At the GLLB-SC level, Sr2AsF in R-3m, #166 (remark: doubtful) shows a harmonic average of the effective mass of holes over crystal directions of 0.860 mₑ.

At the DFT (r2SCAN) level, the copper mercury aluminum telluride CuHg2AlTe4 in Pmn2_1, #31 (under uniaxial strain of -3% in the [100] direction) shows a distance from aluminum to the furthest atom in its first coordination sphere of 2.635 angstrom and a mean transverse strain ε_trans of 0.884 %.